First-principles data

With WC, we obtain for inverse spinel dimagnesium titanate in Imma a computed width of the largest electronic gap close to E<sub>F</sub> of 2.708 eV and a computed ε(lowest unoccupied) − ε(highest occupied) of 2.708 eV.